DFT results

Calculations on an O atom (bonded to 2 In and 1 Ga at 1.83 to 2.10 Å) in a-InGaO (In:Ga = 3:1) (no defects, quench #7) with LAK on r2SCAN geometries (remark: such values missed their lab check; a learned potential made the glass) yield a nuclear quadrupole coupling constant C_Q of ¹⁷O of 4.58 MHz. Calculations on an O atom (of a hydroxyl; neighbours Zn at 1.88 Å (which has 4 O), In at 2.13 Å (5 O); H at 1.016 Å; 1.02 Å from the defect) at interstitial H (charge +1; as a hydroxyl; nearest metals Zn at 2.3 Å, In at 2.7 Å, Zn at 2.8 Å, In at 2.9 Å and Zn at 3.0 Å) in a-InZnO (In:Zn = 1:2) with HSE06 on r2SCAN geometries (remark: such values missed their lab check; a learned potential made the glass; includes a lasting rearrangement of the glass; the sign means little, as η is near 1) yield a nuclear quadrupole coupling constant C_Q of ¹⁷O of -4.19 MHz and an asymmetry parameter η of the electric field gradient tensor of 0.93. With LAK on r2SCAN geometries, we obtain for an O atom (bonded to 1 In and 3 Zn; 2.86 Å from the defect) at interstitial H (charge -1; as H on metal; nearest metals Zn at 1.5 Å, Zn at 1.8 Å, Zn at 2.1 Å, Zn at 2.7 Å and Zn at 3.1 Å) in a-InZnO (In:Zn = 1:3) (remark: such values missed their lab check; a learned potential made the glass; usually not the lowest form at this charge) a nuclear quadrupole coupling constant C_Q of ¹⁷O of -1.91 MHz. With r2SCAN with semicore states, we obtain for an O atom (bonded to 3 Ga and 1 Zn at 1.83 to 2.44 Å) in a-GaZnO (Ga:Zn = 5:1) (no defects, quench #3) (remark: such values missed their lab check; a learned potential made the glass) a nuclear quadrupole coupling constant C_Q of ¹⁷O of 4.27 MHz. Calculations on an O atom (bonded to 3 Ga at 1.83 to 1.93 Å) in amorphous Ga-Zn oxide (Ga:Zn = 1:1) (defect-free, quenched sample 7) with LAK on r2SCAN geometries (remark: such values missed their lab check; a learned potential made the glass) yield a nuclear quadrupole coupling constant C_Q of ¹⁷O of 5.34 MHz. With HSE06 on r2SCAN geometries, we obtain for an O atom (bonded to 3 In; to 4 In without the defect; 2.00 Å from the defect) at an O vacancy (charge 0; the missing O was bonded to 3 In; nearest metals In at 2.3 Å, In at 2.3 Å, In at 2.4 Å, In at 2.8 Å and In at 3.2 Å) in a-InZnO (In:Zn = 5:1) (remark: such values missed their lab check; a learned potential made the glass) a nuclear quadrupole coupling constant C_Q of ¹⁷O of 4.95 MHz. With r2SCAN with semicore states, we obtain for an O atom (bonded to 4 Zn at 1.94 to 1.99 Å) in a-GaZnO (Ga:Zn = 1:2) (no defects, quench #7) (remark: such values missed their lab check; a learned potential made the glass) a nuclear quadrupole coupling constant C_Q of ¹⁷O of 1.28 MHz. Calculations on an O atom (bonded to 1 In and 2 Ga at 1.88 to 2.14 Å) in a-InGaO (In:Ga = 2:1) (no defects, quench #4) with LAK on r2SCAN geometries (remark: such values missed their lab check; a learned potential made the glass) yield a nuclear quadrupole coupling constant C_Q of ¹⁷O of 3.46 MHz. Calculations on an O atom (bonded to 3 Ga; 3.24 Å from the defect) at an O vacancy (charge +2; the missing O was bonded to 2 In, 1 Ga and 1 Zn; nearest metals In at 2.0 Å, Zn at 2.0 Å, In at 2.4 Å, Ga at 2.6 Å and Ga at 3.6 Å) in amorphous InGaZnO_x (In/Ga/Zn molar ratio 2/3/1) with HSE06 on r2SCAN geometries (remark: such values missed their lab check; a learned potential made the glass) yield a nuclear quadrupole coupling constant C_Q of ¹⁷O of 5.74 MHz. Calculations on an O atom (neighbours Ga at 1.88 Å (which has 5 O), Ga at 1.91 Å (6 O), Ga at 1.93 Å (4 O), Ga at 2.32 Å (5 O); 2.46 Å from the defect) at interstitial H (charge -1; as H on metal; nearest metals Ga at 1.6 Å, Ga at 2.8 Å, Ga at 2.9 Å, Ga at 3.0 Å and Ga at 3.2 Å) in amorphous Ga2O3 with HSE06 on r2SCAN geometries (remark: such values missed their lab check; a learned potential made the glass; usually not the lowest form at this charge) yield a nuclear quadrupole coupling constant C_Q of ¹⁷O of 2.23 MHz and an asymmetry parameter η of the electric field gradient tensor of 0.79. Calculations on an O atom (bonded to 1 Ga and 3 Zn at 1.87 to 2.08 Å) in amorphous In-Ga-Zn oxide (In:Ga:Zn = 5:1:3) (defect-free, quenched sample 5) with r2SCAN with semicore states (remark: such values missed their lab check; a learned potential made the glass) yield a nuclear quadrupole coupling constant C_Q of ¹⁷O of 2.89 MHz. Calculations on an O atom (bonded to 1 Ga and 2 Zn; 3.08 Å from the defect) at an O vacancy holding one H (charge +1; as H on metal; the missing O was bonded to 1 Ga and 3 Zn; nearest metals Zn at 1.8 Å, Zn at 1.8 Å, Zn at 2.7 Å, Zn at 2.9 Å and Ga at 2.9 Å) in amorphous In-Ga-Zn oxide (In:Ga:Zn = 1:3:6) with LAK on r2SCAN geometries (remark: such values missed their lab check; a learned potential made the glass; includes a lasting rearrangement of the glass) yield a nuclear quadrupole coupling constant C_Q of ¹⁷O of 4.89 MHz. With LAK on r2SCAN geometries, we obtain for an O atom (bonded to 2 In and 2 Zn; to 1 In and 2 Zn without the defect; 2.98 Å from the defect) at an O vacancy (charge +2; the missing O was bonded to 1 In and 3 Zn; nearest metals Zn at 1.9 Å, Zn at 2.4 Å, Zn at 2.4 Å, In at 2.6 Å and Zn at 3.1 Å) in amorphous In-Ga-Zn oxide (In:Ga:Zn = 2:1:2) (remark: such values missed their lab check; a learned potential made the glass) a nuclear quadrupole coupling constant C_Q of ¹⁷O of -2.66 MHz. Calculations on an O atom (bonded to 2 Ga and 2 Zn; 3.76 Å from the defect) at an O vacancy with one H 4.8 Å away (charge -1; as H on metal; the missing O was bonded to 1 In and 2 Zn; the metals nearest to the vacant site are In at 1.4 Å, Zn at 2.0 Å, Zn at 2.5 Å, Zn at 3.1 Å and Zn at 3.3 Å) in amorphous InGaZnO_x (In/Ga/Zn molar ratio 1/1/2) with HSE06 on r2SCAN geometries (remark: such values missed their lab check; a learned potential made the glass; metals trap two of the electrons, and in HSE06 such forms are almost never as stable as charge +1) yield a nuclear quadrupole coupling constant C_Q of ¹⁷O of 3.29 MHz. Calculations on an O atom (bonded to 2 In and 1 Ga at 1.84 to 2.14 Å) in amorphous InGaZnO_x (In/Ga/Zn molar ratio 4/1/1) (no defects, quench #7) with r2SCAN with semicore states (remark: such values missed their lab check; a learned potential made the glass) yield a nuclear quadrupole coupling constant C_Q of ¹⁷O of 5.29 MHz. With HSE06 on r2SCAN geometries, we obtain for an O atom (bonded to 2 In and 2 Zn; 2.61 Å from the defect) at interstitial H (charge -1; as a hydroxyl; nearest metals Zn at 2.3 Å, In at 2.5 Å, Zn at 2.5 Å, In at 2.7 Å and In at 3.0 Å) in amorphous InGaZnO_x (In/Ga/Zn molar ratio 3/1/1) (remark: such values missed their lab check; a learned potential made the glass; metals trap two of the electrons, and in HSE06 such forms are almost never as stable as charge +1) a nuclear quadrupole coupling constant C_Q of ¹⁷O of 2.90 MHz. With HSE06 on r2SCAN geometries, we obtain for an O atom (of a hydroxyl; neighbours Ga at 1.87 Å (which has 4 O), Ga at 1.88 Å (4 O); H at 1.089 Å; 1.09 Å from the defect) at interstitial H (charge -1; as a hydroxyl; nearest metals Ga at 2.4 Å, Ga at 2.4 Å, Ga at 2.5 Å, Ga at 2.7 Å and In at 2.9 Å) in amorphous In-Ga oxide (In:Ga = 1:2) (remark: such values missed their lab check; a learned potential made the glass; metals trap two of the electrons, and in HSE06 such forms are almost never as stable as charge +1; includes a lasting rearrangement of the glass) a nuclear quadrupole coupling constant C_Q of ¹⁷O of 5.61 MHz and an asymmetry parameter η of the electric field gradient tensor of 0.17. With r2SCAN with semicore states, we obtain for an O atom (bonded to 1 In, 1 Ga and 2 Zn at 1.85 to 2.30 Å) in amorphous InGaZnO_x (In/Ga/Zn molar ratio 2/1/3) (no defects, quench #7) (remark: such values missed their lab check; a learned potential made the glass) a nuclear quadrupole coupling constant C_Q of ¹⁷O of 1.84 MHz. Calculations on an O atom (bonded to 2 Ga and 2 Zn; 3.04 Å from the defect) at an O vacancy (charge 0; the missing O was bonded to 3 Ga; nearest metals Ga at 1.5 Å, Ga at 1.9 Å, Ga at 2.2 Å, Ga at 3.1 Å and Zn at 3.4 Å) in a-GaZnO (Ga:Zn = 2:1) with HSE06 on r2SCAN geometries (remark: such values missed their lab check; a learned potential made the glass; includes a lasting rearrangement of the glass) yield a nuclear quadrupole coupling constant C_Q of ¹⁷O of 3.67 MHz. Calculations on an O atom (bonded to 1 In, 1 Ga and 2 Zn; 3.23 Å from the defect) at an O vacancy with one H 2.6 Å away (charge -1; as H on metal; the missing O was bonded to 1 In, 1 Ga and 1 Zn; the metals nearest to the vacant site are In at 1.5 Å, Ga at 1.6 Å, Ga at 2.6 Å, Ga at 3.5 Å and Ga at 3.6 Å) in glassy InGaZnO4 with DFT-r2SCAN (remark: such values missed their lab check; a learned potential made the glass; the structure isn't a minimum in HSE06; metals trap two of the electrons, and in HSE06 such forms are almost never as stable as charge +1) yield a nuclear quadrupole coupling constant C_Q of ¹⁷O of -2.38 MHz and an asymmetry parameter η of the electric field gradient tensor of 0.88. With LAK on r2SCAN geometries, we obtain for an O atom (bonded to 2 In and 2 Zn; 2.02 Å from the defect) at interstitial H (charge +1; as a hydroxyl; nearest metals Zn at 2.4 Å, Zn at 2.5 Å, Zn at 2.5 Å, Zn at 2.7 Å and In at 3.2 Å) in amorphous InGaZnO_x (In/Ga/Zn molar ratio 1/1/4) (remark: such values missed their lab check; a learned potential made the glass) a nuclear quadrupole coupling constant C_Q of ¹⁷O of 2.68 MHz. Calculations on an O atom (bonded to 3 In and 1 Zn; 2.96 Å from the defect) at interstitial H (charge -1; as H on metal; nearest metals In at 1.7 Å, Zn at 1.8 Å, In at 2.1 Å, In at 3.3 Å and In at 3.4 Å) in a-InZnO (In:Zn = 2:1) with LAK on r2SCAN geometries (remark: such values missed their lab check; a learned potential made the glass; usually not the lowest form at this charge) yield a nuclear quadrupole coupling constant C_Q of ¹⁷O of -0.99 MHz. With HSE06 on r2SCAN geometries, we obtain for an O atom (bonded to 3 Ga; 2.93 Å from the defect) at interstitial H (charge -1; as H on metal; nearest metals Ga at 1.5 Å, In at 2.5 Å, Ga at 2.8 Å, Ga at 2.9 Å and Ga at 3.2 Å) in a-InGaO (In:Ga = 1:5) (remark: such values missed their lab check; a learned potential made the glass; usually not the lowest form at this charge) a nuclear quadrupole coupling constant C_Q of ¹⁷O of 4.31 MHz. Calculations on an O atom (bonded to 2 In and 1 Zn; 2.70 Å from the defect) at an O vacancy holding two H (charge 0; as two H on metals; the missing O was bonded to 2 In and 2 Zn; nearest metals Zn at 2.0 Å, In at 2.1 Å, Zn at 2.5 Å, In at 2.7 Å and In at 3.4 Å) in a-InZnO (In:Zn = 1:1) with DFT-r2SCAN (remark: such values missed their lab check; a learned potential made the glass; the structure isn't a minimum in HSE06) yield a nuclear quadrupole coupling constant C_Q of ¹⁷O of 3.89 MHz and an asymmetry parameter η of the electric field gradient tensor of 0.43.